First-principles data

Q: What does scalar-relativistic Hartree-Fock give for a pair of neutral Mg and Ar atoms in vacuum (lowest state found, E(AB) − E(A) − E(B)) (remark: not checked against measurements)?
A: The interatomic potential at 2.6 Å is 0.747 eV, the interatomic potential at 2.8 Å is 0.519 eV, the interatomic potential at 3 Å is 0.357 eV, the interatomic potential at 3.25 Å is 0.220 eV, the interatomic potential at 3.5 Å is 0.132 eV and the interatomic potential at 3.75 Å is 0.078 eV.

Task: estimate the r²SCAN-D4//ωB97X-D3(BJ) result for the gas-phase oxidative addition Rh(Me-amd)(CO) + Si2H6 → Rh(Me-amd)(SiH3)2(CO) (Me-amd: N,N'-dimethylacetamidinate) (remark: the same calculation in ωB97M-V missed its lab check on transition metals' reaction enthalpies; the bond is only partly broken in the product).
Answer: enthalpy of reaction at 298 K -227.2 kJ/mol

Q: What does LDA give for Al0.75Sc0.25N with 8.33% cation-site La doping in the layered-hexagonal (h-BN-type) phase, layers held planar (σ = 0, single SQS configuration, Al32Sc12La4N48) (remark: the same calculation in HSE06 missed its lab check)?
A: The computed VBM–CBM gap (counting any defect levels) is 1.47 eV.

Task: estimate the optB88-vdW//rev-vdW-DF2 result for HCl(ads) on W(110) (remark: the same calculation in rev-vdW-DF2 missed its lab check).
Answer: binding energy to the surface (negative if bound) -0.35 eV

Q: What does r²SCAN ΔSCF on r²SCAN+rVV10 geometries give for a surface Al atom (bonded to 6 Ru and 2 Al, and to O of the adsorbate; level with the adsorbate-free surface's top heavy atom; one of 2 alike) beside reacted H2O2 (split into 2 × OH (on Al and Ru)) on bare RuAl(110) surface (adsorption density 1.00 nm⁻²) (remark: its lab check passed, but had no case like this; other products may be lower)?
A: The Al 2p3/2 core-level shift with respect to the substrate line is 0.69 eV, the Al 2p3/2 XPS shift due to initial-state effects, measured from the substrate's own peak is 0.67 eV and the core-hole screening contribution to the Al 2p3/2 BE shift relative to the substrate signal is 0.02 eV.

Q: What does r2SCAN give for an O atom (neighbours Ga at 1.87 Å (which has 4 O), Ga at 1.89 Å (4 O), Ga at 1.90 Å (5 O); 2.65 Å from the defect) at an O vacancy (charge 0; the missing O was bonded to 3 Ga; nearest metals Ga at 1.5 Å, Ga at 1.6 Å, Ga at 2.5 Å, Ga at 3.3 Å and Ga at 3.3 Å) in non-crystalline Ga2O3 (remark: such values missed their lab check; a learned potential made the glass)?
A: The nuclear quadrupole coupling constant C_Q of ¹⁷O is 6.12 MHz and the quadrupole asymmetry parameter η is 0.71.

Q: What does r²SCAN ΔSCF on r²SCAN+rVV10 geometries give for an O atom (bonded to H and C, and to Ti of the surface) of intact adsorbed HCOOH on pristine C54 TiSi2(001) (adsorption density 0.64 nm⁻²) (remark: not checked against measurements; the thin slab distorts; the surface is metastable, as it has a lower form)?
A: The binding-energy shift ΔEb of the O 1s photoemission peak after adding the work function of the surface without adsorbates, taking O attached to H and C in gas-phase HCOOH as zero is -3.01 eV, the initial-state part of the O 1s shift (relative to O bonded to H and C in gaseous HCOOH, after adding the adsorbate-free surface's work function) is 0.19 eV and the final-state (screening) part of the O 1s shift (relative to O bonded to H and C in gaseous HCOOH, after adding the adsorbate-free surface's work function) is -3.20 eV.

Task: estimate the r2SCAN result for an O atom (bonded to 4 In; 3.65 Å from the defect) (the lower in shift of 2 such) at an O vacancy (charge +2; the missing O was bonded to 3 In; nearest metals In at 2.2 Å, In at 2.6 Å, In at 2.7 Å, In at 3.4 Å and In at 3.7 Å) in non-crystalline In2O3 (remark: not checked against measurements; a learned potential made the glass; includes a lasting rearrangement of the glass; without the cell's charged background, about 0.2 eV higher per unit of positive charge; with the core hole its sign may differ).
Answer: ΔEB(O 1s, initial state) with respect to the pristine-film O average 0.20 eV and initial-state O 1s core-level binding energy shift relative to the same atom in the defect-free structure -0.15 eV

Q: What does r²SCAN ΔSCF on r²SCAN+rVV10 geometries give for a surface O atom (bonded to Si, and to Al of the adsorbate; 0.2 Å below the adsorbate-free surface's top heavy atom) beside reacted AlMe2(OiPr) (split into C4H10AlO (on O) and CH3 (on Si)) on a-SiO2 functionalized with OH at 4.1 groups/nm² (adsorption density 0.69 nm⁻²) (remark: its lab check passed, but had no case like this; one small patch, and a learned potential made the glass; the surface is metastable, as it has a lower form; other products may be lower)?
A: The O 1s XPS peak position on a binding-energy scale zeroed at the adsorbate-free surface's vacuum level and calibrated with one measured line is 537.55 eV, the O 1s core-level shift with respect to the substrate line is -0.66 eV, the O 1s XPS shift due to initial-state effects, measured from the substrate's own peak is -0.65 eV and the core-hole screening contribution to the O 1s BE shift relative to the substrate signal is -0.01 eV.

Q: What does ωB97M-V/C-PCM//B3LYP-D4 give for the aqueous cleavage of the Si-O bond of SiF-O at a corner of the cage Si4O6, whose other corners bear H (a cluster model of SiO2) by HF with H3O⁺ (associative mechanism, 3 additional explicit waters, preformed etchant complex at 1 mol/L) (remark: this method missed its lab check; in ωB97M-V/SMD it lies below a neighboring minimum, so is no barrier from that side)?
A: The Gibbs energy of the Si–O cleavage/H-transfer transition state TS2 at 25 °C relative to the reactants at infinite separation is 35.5 kJ/mol.

Task: estimate the r²SCAN + Boltzmann transport with a constant mean free path result for YPd2In (space group Fm-3m) (r2SCAN structure) (remark: not checked against measurements; the lattice has imaginary phonons at 295 K in one or more functionals).
Answer: transverse orbital magnetoresistance Δρ/ρ at Bλ = 100 T nm (averaged over three axes) 1.2 %, transverse orbital magnetoresistance Δρ/ρ at Bλ = 1000 T nm (averaged over three axes) 34 %, longitudinal orbital magnetoresistance Δρ/ρ at Bℓ = 100 T nm, averaged over three axes 0.53 % and longitudinal orbital magnetoresistance Δρ/ρ at Bℓ = 1000 T nm, averaged over three axes 12 %

Q: What does r²SCAN+rVV10 give for the reaction O-H* + HfCp(NMe2)3 → O-Hf(C5H5)(NMe2)2* + HNMe2 (HfCp(NMe2)3 = (cyclopentadienyl)tris(dimethylamido)hafnium) on Cu2O(100) with a bridging OH density of 5.6 nm⁻², as a model of the native oxide on Cu (in-plane cell area 1.43 nm²) (remark: this method missed its lab check on barriers)?
A: The activation barrier relative to the adsorbed state is 0.18 eV and the transition-state level, with the zero of energy at the separated reactants is -1.06 eV.

Task: estimate the r²SCAN-D4/SMD//B3LYP-D4 with no outer waters result for the aqueous conversion of [Cd(C2O4)(H2O)4] (octahedral, singlet, ligand bound by 2 carboxyl O) to [Cd(C2O4)(H2O)3] (trigonal bipyramidal, singlet, ligand bound by 2 carboxyl O) (balanced by liquid water; ligand, in any protonation state: oxalate) (remark: not checked against measurements).
Answer: Gibbs energy change under standard-state conditions at 25 °C 8.8 kJ/mol

Task: estimate the r²SCAN on r²SCAN+rVV10 geometries result for intact adsorbed MeOH on hydroxylated m-ZrO2(-111) slab with 4.5 bridge-bonded OH per nm² of surface (adsorption density 0.75 nm⁻²) (remark: a bond of the surface opens).
Answer: vacuum-level shift upon adsorption (vs. the adsorbate-free surface) -0.18 eV

Q: What does r²SCAN+rVV10 give for polar orthorhombic (Pca21) HfO2 with Sc on 9.38% of the cation sites and P on 9.38% of the cation sites (0 GPa, Hf26Sc3P3O64 quasirandom supercell, single configuration, single domain, 1-axis on the long axis, 3-axis on the polarization vector as defined from cubic fluorite) (remark: not checked against measurements)?
A: The stiffness coefficient C44 is 81 GPa, the stiffness coefficient C55 is 60 GPa and the stiffness coefficient C66 is 83 GPa.

Task: estimate the r²SCAN-D4//ωB97X-D3(BJ) result for the gas-phase dissociative ionization e⁻ + ZnEt(NHMe) → Zn(NHMe) + C2H5⁺ + 2 e⁻ (remark: not checked against measurements).
Answer: 0 K thermochemical limit for the reaction 11.00 eV

Q: What does PBEsol on rescaled r²SCAN geometries give for a free-standing 3.05 nm thick (10-10) film of ruthenium (space group No. 194) (26 atomic planes, both surfaces ending in Ru 0.78 Å above the adjacent plane as cut) (remark: not checked against measurements)?
A: The excess energy with respect to bulk at 0 K is 0.187 eV/atom and the excess energy per unit nominal surface area at 0 K is 3.42 J/m².

Task: estimate the transition-state theory on r²SCAN+rVV10 result for the reaction Ru(tmm)(CO)3 → Ru(tmm)(CO)2* + CO (Ru(tmm)(CO)3 = tricarbonyl(trimethylenemethane)ruthenium) at a full inhibitor layer of HCOOH (bound by HCOOH + NH2* → CHO2* + NH3; 4.3 per nm²) on amorphous Si3N4 with 4.3 NH2 and 4.3 NH per nm² (1.16 nm² cell, gas at 10 Pa) (remark: not checked against measurements; an unconfirmed saddle; its edge-sharing tetrahedra may be unusually reactive; one patch of a glass that a learned potential made; the slab has a lower form; with estimated vibrations).
Answer: base-10 logarithm of the per-site net rate in s⁻¹ at 150 °C, assuming no competing reactions -14.7, base-10 logarithm of the per-site net rate in s⁻¹ at 250 °C, assuming no competing reactions -12.0 and base-10 logarithm of the per-site net rate in s⁻¹ at 350 °C, assuming no competing reactions -10.1

Task: estimate the ωB97M-V/C-PCM//B3LYP-D4 result for the reaction of HBr with In(OH)2(H2O)–NH2 (model compound for InN) that cleaves the In–N linkage in aqueous solution (pathway with the new ligand coordinating to the metal first, 3 additional explicit waters, preformed etchant complex at 1 mol/L) (remark: this method missed its lab check; the change with temperature is unreliable; the metal has fewer neighbors than in many solids, so may react far more easily than its film; the metal may hold too few waters; ωB97M-V's barriers on metals are below measured ones).
Answer: log10 of the Eyring rate constant per bond (s⁻¹) at 80 °C and 1 M preassociated etchant 6.8

Task: estimate the r²SCAN with half a core hole result for an O atom (neighbours Ga at 1.80 Å (which has 4 O), Ga at 1.96 Å (5 O), In at 2.05 Å (7 O)) in In-Ga-O in the amorphous phase (In:Ga at. ratio 1:1) (non-defective cell, melt-quench realization 1, spectrum broadened by 1 eV, photon energies calibrated using the experimental ZnO peak) (remark: such values missed their lab check; a learned potential made the glass).
Answer: O K-edge XANES onset energy at σ = 0.25 Mb 532.45 eV, E_centroid (O K-edge XAS, 528–548 eV) 539.47 eV, E_peak (O K-edge XAS, peak 1 of 4) 534.7 eV, E_peak (O K-edge XAS, 2nd of 4 peaks) 537.0 eV, energy position of peak 3 of 4 in the O K-edge absorption spectrum 541.2 eV and X-ray absorption peak energy Ep (O K edge, 4th of 4 peaks) 544.1 eV

Task: estimate the ωB97X-D3(BJ) result for gaseous Sn(vinyl) (name: vinyltin).
Answer: Sn–C interatomic distance (central atom to ligand) 2.157 Å

Q: What does LAK on r²SCAN geometries give for an In atom (neighbours O at 2.12, 2.13, 2.13, 2.15 and 2.16 Å; nearest metal Zn at 2.93 Å; 2.58 Å from the defect) at an O vacancy (charge +1; the missing O was bonded to 2 In and 2 Zn; nearest metals Zn at 2.1 Å, Zn at 2.2 Å, In at 2.3 Å, In at 2.6 Å and Zn at 3.3 Å) in In-Zn-O in the amorphous phase (In:Zn at. ratio 1:2) (remark: a learned potential made the glass; it may ionize in a larger cell; this form is never the stable one in HSE06)?
A: The l = 0 component of the spin population in the atom's PAW augmentation sphere is 0.002 electrons, the atomic p spin population (PAW sphere) is 0.001 electrons and the d component of the site-projected spin magnetisation (PAW sphere) is 0.000 electrons.

Q: What does r²SCAN+rVV10 give for C-doped antipolar orthorhombic Pbca HfO2 with 12.5% of the cation sites occupied by C (σ = 0, single SQS configuration, Hf28C4O64) (remark: not checked against measurements)?
A: The shortest axis of the pseudocubic unit cell is 5.025 Å, the intermediate edge length of the pseudocubic cell is 5.061 Å and the maximum pseudocubic lattice parameter is 5.221 Å.

Task: estimate the r²SCAN+rVV10//rev-vdW-DF2 result for adsorbed NiCl2 on Si-terminated NiSi2(111) (remark: the same calculation in rev-vdW-DF2 missed its lab check on binding energies).
Answer: free energy of adsorption with harmonic vibrational contributions at 200 °C and 10 Pa -1.52 eV, free energy of adsorption with harmonic vibrational contributions at 300 °C and 10 Pa -1.27 eV and free energy of adsorption with harmonic vibrational contributions at 400 °C and 10 Pa -1.02 eV

Task: estimate the r²SCAN+rVV10 result for an m-HfO2 (001) slab in vacuum (P21/c, 6 cation layers) (clean surface) (remark: this method missed its lab check).
Answer: interlayer relaxation between cation layers 1 and 2 relative to the bulk (numbered from the surface, averaged over both faces) 1.6 %, interlayer relaxation between cation layers 2 and 3 relative to the bulk (numbered from the surface, averaged over both faces) 1.3 % and interlayer relaxation between cation layers 3 and 4 relative to the bulk (numbered from the surface, averaged over both faces) 1.1 %

Task: estimate the RPBE result for diffusion of the Al self-interstitial along the Σ3 (112)[1-10] symmetric tilt grain boundary in CsCl-type NiAl (remark: not checked against measurements; a path might leave an antisite behind).
Answer: migration energy along [11-1] 0.96 eV

Task: estimate the r²SCAN+rVV10 result for the band of the C-H stretch of CH bonded to three C (mixed with the motion of the slab's own bonds; 16 modes per cell) on diamond(100)-(2×1), with one H on each dimer atom (1.0 nm² per periodic cell) (remark: not checked against measurements).
Answer: IR band intensity per simulation cell (electric field along the surface normal) 160 km/mol

Q: What does r²SCAN ΔSCF on r²SCAN+rVV10 geometries give for a C atom (in CH3In; bonded to 3 H and In) of reacted InMe3 (split into CH3In (on Rh) and 2 × CH3 (on Rh)) on uncovered (111) face of rhodium (adsorption density 1.01 nm⁻²) (remark: not checked against measurements; other products may be lower)?
A: The initial-state part of the C 1s shift (relative to C bonded to 3 H and In in gaseous InMe3, after adding the adsorbate-free surface's work function) is 1.55 eV.

Q: What does scalar-relativistic r²SCAN give for a pair of neutral Br and Sb atoms in vacuum (lowest electronic state obtained, classical binary collision, repulsive part of the potential only, energy in the centre-of-mass frame) (remark: not checked against measurements)?
A: The momentum-transfer cross section at 100 eV is 5.11 Å², the momentum-transfer cross section at 300 eV is 3.18 Å², the momentum-transfer cross section at 1000 eV is 1.77 Å² and the momentum-transfer cross section at 3000 eV is 0.923 Å².

Q: What does LAK on r²SCAN geometries give for an O atom (neighbours Ga at 1.86 Å (which has 4 O), In at 2.08 Å (3 O), In at 2.10 Å (4 O); 3.23 Å from the defect) at an O vacancy holding one H (charge 0; as H on metal; the missing O was bonded to 3 In; nearest metals In at 2.1 Å, In at 2.1 Å, In at 3.1 Å, In at 3.7 Å and Ga at 3.7 Å) in amorphous In-Ga-Zn oxide (In:Ga:Zn = 10:1:1) (remark: a learned potential made the glass; it may ionize in a larger cell; this form is never the stable one in HSE06)?
A: The l = 0 component of the spin population in the atom's PAW augmentation sphere is 0.008 electrons and the atomic p spin population (PAW sphere) is 0.038 electrons.

Task: estimate the LAK + Boltzmann transport with a constant mean free path result for Ta3Ge (space group I-4) (r2SCAN structure) (remark: not checked against measurements).
Answer: transverse orbital magnetoresistance Δρ/ρ at Bλ = 100 T nm (averaged over three axes) 4.3 %, transverse orbital magnetoresistance Δρ/ρ at Bλ = 1000 T nm (averaged over three axes) 110 %, longitudinal orbital magnetoresistance Δρ/ρ at Bℓ = 100 T nm, averaged over three axes 1.6 % and longitudinal orbital magnetoresistance Δρ/ρ at Bℓ = 1000 T nm, averaged over three axes 28 %

Task: estimate the r²SCAN+rVV10 result for one NH3 molecule in a-SiCN:H (21 at.% H, Si46N32C26H28) (most favorable site in one cell, center to nearest glass atom 1.57 Å before insertion, shortest contact after insertion 1.62 Å for H–H, no thermal motion) (remark: the glass is a bond-switching model; bonds of the glass change; for the intact gas, which may also react with the glass).
Answer: 7th highest guest harmonic frequency in the frozen-host approximation 990 1/cm, 8th highest guest harmonic frequency in the frozen-host approximation 910 1/cm, 9th highest guest harmonic frequency in the frozen-host approximation 630 1/cm, 10th highest guest harmonic frequency in the frozen-host approximation 460 1/cm, 11th highest guest harmonic frequency in the frozen-host approximation 380 1/cm and 12th highest guest harmonic frequency in the frozen-host approximation 250 1/cm